DFT results

Formula	Space group	Functional	Result
CuCa$_2$Ba	Cmcm, #63	DFT-r2SCAN	interband part of Im ε(ω) at a photon energy of 3 eV 3.5; interband part of Im ε(ω) at a photon energy of 5 eV 2.7
In$_{12}$Pd$_7$La$_2$	P$\bar{6}$, #174	DFT-r2SCAN	La 5d partial density of states at the Fermi level per eV per La atom 0.62; La 4f partial density of states at the Fermi level per eV per La atom 0.076; Pd 4d partial density of states at the Fermi level per eV per Pd atom 0.15; In 5s partial density of states at the Fermi level per eV per In atom 0.040; In 5p partial density of states at the Fermi level per eV per In atom 0.25
Sn$_2$Mg$_3$Sr	C2/m, #12	DFT-r2SCAN	CIELAB lightness L* 80; CIELAB a* 1; CIE 1976 b* coordinate -2; colour coordinate C* (CIELAB) 2
BiBa$_6$P$_3$	P2$_1$/m, #11	r2SCAN shifted to the HSE06 gap+SOC	refractive index at 46° from [001] at a wavelength of 589 nm 3.22; n$_b$(589 nm) 3.18; n (λ = 589 nm, E at 29° to a) 3.52
RhRb$_2$F$_6$	P$\bar{3}$m1, #164	DFT-r2SCAN	formation enthalpy -2.46 eV atom⁻¹
Zn$_2$AgTi	Fm$\bar{3}$m, #225	DFT-r2SCAN	formation enthalpy -0.08 eV atom⁻¹
CuCdVO4	Cmcm	DFT-HSE06	calculated band gap 2.34 eV
Hf$_2$GeSi	P2$_1$/m, #11	DFT-r2SCAN	Hf 5d partial density of states at the Fermi level per eV per Hf atom 0.27; Ge 4s partial density of states at the Fermi level per eV per Ge atom 0.006; Ge 4p partial density of states at the Fermi level per eV per Ge atom 0.059; Si 3p partial density of states at the Fermi level per eV per Si atom 0.050
CsBaSiO$_4$H	P2$_1$, #4	DFT-r2SCAN	formation enthalpy -2.53 eV atom⁻¹
La$_6$CP$_2$	P2$_1$/c, #14	r2SCAN+rVV10	average volume of lanthanum atoms by Bader partitioning 28.9 Å^3; average volume of carbon atoms by Bader partitioning 17.2 Å^3; average volume of phosphorus atoms by Bader partitioning 30.7 Å^3
PdLaSr	Cmcm, #63	r2SCAN+rVV10	zz component of the Sr electric-field-gradient tensor in its principal axis system 4.15 ×10²¹ V/m²; EFG asymmetry parameter η at the Sr site 0.81; Sr quadrupolar coupling magnitude 30.6 MHz; highest Sr NQR frequency 4.82 MHz; zz component of the La electric-field-gradient tensor in its principal axis system 8.37 ×10²¹ V/m²; EFG asymmetry parameter η at the La site 0.06
InAg$_3$	I4/mmm, #139	DFT-r2SCAN	mean net atomic charge of Ag from Bader analysis -0.15 e; mean net atomic charge of In from Bader analysis 0.44 e
Tl$_5$SbS$_4$Cl$_2$	Amm2, #38	r2SCAN+rVV10 shifted to the HSE06 gap	n$_a$(589 nm) 3.35; n$_b$(589 nm) 2.75; n (E ∥ c, λ = 589 nm) 2.59
SrBaSb$_2$	P$\bar{6}$2m, #189	r2SCAN+rVV10	barium 5p occupation number per atom 6.0; centre of gravity of the occupied Ba 5p states with respect to the top of the valence band -13.48 eV; antimony 5s occupation number per atom 1.8; centre of gravity of the occupied Sb 5s states with respect to the top of the valence band -8.52 eV; antimony 5p occupation number per atom 4.5; centre of gravity of the occupied Sb 5p states with respect to the top of the valence band -1.62 eV
K$_2$W$_2$O$_7$ (dipotassium ditungstate)	P2$_1$/c, #14	r2SCAN shifted to the HSE06 gap	direct absorption edge (α = 1 μm⁻¹) 4.48 eV; calculated excess of the optical onset over the energy gap 0.66 eV; direct absorption edge (α = 10 μm⁻¹) 4.78 eV; linear absorption coefficient (direct transitions, 589 nm) 0.00 per μm; ideal solar cell efficiency η (thickness L = 0.5 μm, direct absorption) 0.0 %
Sn$_2$Ir$_3$Zr$_2$	R3m, #160	DFT-r2SCAN	net magnetization 0.14 μB per atom